DFT results

near-interfacial oxygen vacancy in the SiO₂/Si(111) system, 2.5 Å deep in the a-SiO₂ layer measured from interface 2, bonded to 2 Si; hybrid DFT (HSE06) (remark: one site in one model; the carrier is trapped on other atoms nearby; its rebonding leaves an atom further out short of a bond; the defect moves or rebonds away from this site; this method missed its lab check); isotropic 29Si hyperfine parameter at the most spin-polarized atom in charge state +1: -292.4 MHz
Si vacancy near the interface of a pseudomorphic Ge layer grown on Si(001), site with 4 bonded Si neighbours, 3.4 Å into Si from interface 1; hybrid DFT (HSE06) (remark: one site in one model; the defect moves or rebonds away from this site; this method missed its lab check); isotropic 29Si hyperfine parameter at the most spin-polarized atom in charge state -1: -305.7 MHz
H_i near the SiO₂/Si₀.₇₅Ge₀.₂₅(110) interface, Si₀.₇₅Ge₀.₂₅ coherently strained to Si, 0.2 Å deep in Si₀.₇₅Ge₀.₂₅ from interface 1, bonded to 1 Si in the +1 charge state and to 1 Si in the -1 state; hybrid DFT (HSE06) (remark: one site in one model; its rebonding leaves an atom further out short of a bond; this method missed its lab check); isotropic 29Si hyperfine parameter at the most spin-polarized atom in charge state 0: -356.3 MHz
near-interface Si vacancy in Si₂N₂O/Si(001), 0.9 Å into the Si from interface 2, at a site bonded to 1 N + 1 O + 2 Si; hybrid DFT (HSE06) (remark: one site in one model; this method missed its lab check); isotropic 29Si hyperfine parameter at the most spin-polarized atom in charge state +1: -232.4 MHz
near-interface Si vacancy in Al₂O₃/Si(001), 0.2 Å into the Si from interface 1, the upper (001) face of Si against Al2O3, at a site bonded to 2 O + 2 Si; hybrid DFT (HSE06) (remark: one site in one model; this method missed its lab check); isotropic 29Si hyperfine parameter at the most spin-polarized atom in charge state -1: -471.9 MHz